Within r2SCAN+rVV10, I4/m Hf5Te4(110) on Fm-3m MgSe(100) (remark: this method failed a lab check: work of separation) is found to have an ideal work of separation (W_sep) of 0.64 J/m^2. Within a dielectric-dependent hybrid + spin-orbit coupling, Sr0.5Ca0.5SnO3/SrSn0.5Ti0.5O3 on SrSn0.5Ti0.5O3(001) (remark: this method failed a lab check: barrier for electrons) is found to have a conduction-band offset (SrSn0.5Ti0.5O3 minus Sr0.5Ca0.5SnO3) of 0.936 eV. Within r2SCAN with HSE06 band edges, Pd2B on Ge(001) (remark: this method failed its lab check) is found to have an n-SBH of 0.56 eV and a p-SBH of 0.10 eV. Within r2SCAN, Sc-for-Ti substitution at the C49-TiSi2(021)//Si(110) interface (sheet concentration of 1.19×10¹⁴ atoms/cm²) (remark: an idealized interface; this method failed its lab check) is found to have a change in n-type Schottky barrier height (doped − undoped) of 0.00 eV. Within r2SCAN+rVV10, the Bi (01-12)–monolayer GaTe interface is found to have a work per unit area to rigidly separate the interface of 0.282 J/m^2, a contact work function of 4.103 eV and a change in E_vac after adding the 2D layer of -0.076 eV. an ErBi/Si (111) stack was studied in r2SCAN, where its interfacial energy γ equals 0.65 J/m^2. Within r2SCAN+rVV10, P21 HfZrO4 (001) on Im-3m W (100) (remark: an idealized interface; this method failed its lab check) is found to have an inverse interface capacitance 1/C_i (ions frozen) of -1.5 m²/F and an additional equivalent oxide thickness (EOT) with clamped ions of -0.5 Å. Within r2SCAN+rVV10, P4/nmm LaOF (101) on Fm-3m Ir (111) (remark: an idealized interface; this method failed its lab check) is found to have an inverse interfacial capacitance density including ionic relaxation of -0.5 m²/F and an extra SiO₂-equivalent thickness with electronic and lattice screening of -0.2 Å. a Pd (001)/LaOCl (001) stack was studied in r2SCAN+rVV10, where its interfacial distance equals 2.29 Å. I41/amd BaCu2O2 (001) on Pm-3m BaZrO3 (100) was studied in r2SCAN+rVV10, where its ideal work of separation (W_sep) equals 2.34 J/m^2, its shortest interfacial contact distance equals 2.05 Å and its dipole potential step across the interface equals -0.81 eV. TiRh3 on SiGe(110) was studied in r2SCAN with HSE06 band edges (remark: this method failed its lab check), where its n-SBH equals 0.71 eV and its p-SBH equals 0.32 eV. Pm-3m NiAl (110) on R-3m LaSb5O12 (10-14) was studied in r2SCAN+rVV10, where its shortest interfacial contact distance equals 1.77 Å.